DFT results

| crystal | symmetry | case | functional | remark | ⁹¹Zr isotropic hyperfine coupling constant [MHz] |
|---|---|---|---|---|---|
| monoclinic ZrO2 | P21/c | N on O's site next to N on O's site, charge -1, spin 1/2, on the O site with 4 Zr at a mean 2.21 Å and the O site with 4 Zr at a mean 2.21 Å, about Ci symmetry, nucleus: Zr with 6 O at 2.05 to 2.30 Å and 1 N at 2.18 Å, 2.18 Å from the atom with the most spin, mean of 2 alike | hybrid DFT (HSE06) | this charge is never the stable one; the isotropic part is numerically unsure by about 3 MHz; the isotropic part lacks core polarization | -10.9 |
| HfZrO4 | Pc | S on O's site, polar orthorhombic phase, Hf and Zr in alternate (001) planes, charge +3, spin 1/2, on the O site with 2 Hf and 1 Zr at a mean 2.11 Å, about C1 symmetry, nucleus: Zr with 7 O at 1.97 to 2.37 Å, 4.38 Å from the atom with the most spin | hybrid DFT (HSE06) | this charge is never the stable one; the isotropic part is numerically unsure by about 3 MHz; the isotropic part lacks core polarization | -4.52 |